According to RPBE, CsCl-type ZrIr has a site-resolved spin magnetic moment of Ir of 0.00 μB.